Computed values

r²SCAN gives an O atom (bonded to 4 Zn; 2.75 Å from the defect) at an O vacancy holding one H (charge -1; as H on metal; the missing O was bonded to 1 In, 1 Ga and 2 Zn; nearest metals Zn at 1.6 Å, In at 2.0 Å, In at 2.2 Å, Zn at 2.3 Å and Ga at 3.0 Å) in amorphous indium gallium zinc oxide with an atomic ratio of In:Ga:Zn = 4:2:3 (remark: not checked against measurements; a learned potential made the glass; it may ionize in a larger cell; metals trap two of the electrons, and in HSE06 such forms are almost never as stable as charge +1; without the cell's charged background, about 0.2 eV higher per unit of positive charge; with the core hole its sign may differ) an initial-state contribution to the O 1s binding energy shift from the average over O atoms in the defect-free film of -0.01 eV and an initial-state ΔBE(O 1s) vs. the same atom without the defect of -0.16 eV.

PBEsol + Landauer transport predicts that the asymmetric 27.8° grain boundary (2 -8 7)/(-10 4 1) (Σ13) in L12 Al3Li (remark: the same calculation in r2SCAN missed its lab check on pure metals' clean boundaries) has a specific resistance (resistance × area) of 0.691 fΩ m², an average reflection probability R of 39.5 % and an areal Landauer conductance of 0.5720 ×10¹⁵ S/m².

optB86b-vdW predicts that a stack of 5 WSe2 monolayers arranged as AbA CaC AcA CaC AbA (site letters run upward through the stack, cations lowercase and anions uppercase) (remark: not checked against measurements) has a lattice parameter fixed to that of the isolated monolayer of 3.297 angstrom, an interlayer binding energy per van der Waals gap of 25.12 meV/Å², an electrostatic potential jump from the vacuum below to the vacuum above of 0.0 mV and an out-of-plane dipole moment per unit area P_2D (positive upward) of 0.000 pC/m.

r²SCAN predicts that an O atom (bonded to 1 In and 2 Ga at 1.85 to 2.19 Å) in amorphous In-Ga oxide (In:Ga = 1:1) (defect-free, quenched sample 1) (remark: such values missed their lab check; a learned potential made the glass) has a nuclear quadrupole coupling constant C_Q of ¹⁷O of 5.97 MHz and a η (EFG) of 0.56.

B2GP-PLYP-D3(BJ)//ωB97X-D3(BJ) predicts that the gas-phase dissociative electron attachment e⁻ + GaPhCl2 → GaCl2⁻ + Ph (remark: not checked against measurements) has a thermochemical reaction threshold ΔE(0 K) of 0.74 eV.

r²SCAN + Kubo-Greenwood on PBEsol geometries gives randomly placed Si atoms on Ta sites in tantalum in Im-3m (N_defects/N_sites = 12.0/100, static ions, directional average) (remark: not checked against measurements) a ρ0 of 68.4 micro-ohm cm and a ratio of residual resistivity ρ0 to defect content of 5.7 μΩ cm per % of sites.

optB88-vdW//r²SCAN+rVV10 predicts that dicarbonyl(methylcyclopentadienyl)(nitrosyl)molybdenum adsorbed on a full inhibitor layer of acetylacetone (enol) (bound by Hacac → C5H7O2* + ½ H2; 3.3 per nm²), less one molecule per cell, on clean (110) facet of Mo (1.54 nm² supercell) (remark: not checked against measurements) has an energy of molecular adsorption, with negative values meaning bound of -0.96 eV.

DD-PBE0 on HSE06 geometries predicts that As(i) in silicon (charge 0, spin 1/2, about Cs symmetry, nucleus: Si with 4 Si at 2.32 to 2.36 Å, 4.72 Å from the atom with the most spin, mean of 2 alike) has a spin density integrated over the atom's Voronoi cell of 0.036 electrons.

HSE06 ΔSCF on r²SCAN+rVV10 geometries gives a C atom (in a molecule with no bond to the surface; bonded to 3 H and Hf) of intact adsorbed Hf(MeCp)2Me(OMe) on amorphous SiO2 bearing 4.1 OH groups per square nanometer (adsorbed at a surface density of 0.69 × 10¹⁴ per cm²) (remark: not checked against measurements; one small patch, and a learned potential made the glass; the surface is metastable, as it has a lower form) a core-level C 1s binding-energy shift (relative to C bonded to 3 H and Hf in gaseous Hf(MeCp)2Me(OMe)) of 0.35 eV.

r²SCAN gives an O atom (bonded to 3 Ga; 2.19 Å from the defect) at an O vacancy holding one H (charge -1; as H on metal; the missing O was bonded to 3 Ga; nearest metals Ga at 1.1 Å, Ga at 1.6 Å, Ga at 2.5 Å, Ga at 3.1 Å and Ga at 3.4 Å) in amorphous Ga2O3 (remark: such values missed their lab check; a learned potential made the glass; metals trap two of the electrons, and in HSE06 such forms are almost never as stable as charge +1) a nuclear quadrupole coupling constant C_Q of ¹⁷O of 6.69 MHz and a η (EFG) of 0.61.

PBE0-D3(BJ)//ωB97X-D3(BJ) gives the gas-phase dissociative ionization e⁻ + SnH3(OiPr) → SnH2(OiPr)⁺ + H + 2 e⁻ (remark: not checked against measurements) a thermochemical reaction threshold ΔE(0 K) of 10.13 eV.

r²SCAN+rVV10 predicts that the reaction [C2H5O]* + Ru(tmm)(CO)3 → [C2H5O]Ru(tmm)(CO)2* + CO (Ru(tmm)(CO)3 = tricarbonyl(trimethylenemethane)ruthenium) at a full inhibitor layer of ethanol (bound by EtOH + OH* → C2H5O* + H2O; 5.4 per nm²), less one molecule per cell, on amorphous Al2O3 with 7.2 OH per nm² (1.11 nm² cell) (remark: not checked against measurements; a spectator ligand has slipped on or left its metal; from a constrained structure, not a true saddle; one patch of a glass that a learned potential made; the slab has a lower form; the true top may be higher) has a saddle-point energy relative to the isolated reactants of 1.60 eV and an ETS − EIS, with the adsorbed state as initial state (IS) of 2.34 eV.